Simulation summary

RuAsSe (P2_1), +3% biaxial strain in (001), no Poisson relaxation by B3LYP -> computed Eg^dir 2.252 eV
Al2AgCuTe4 (C2) by PET-MAD-S 1.6 (machine-learned potential) -> average volume per atom 29 Å3/atom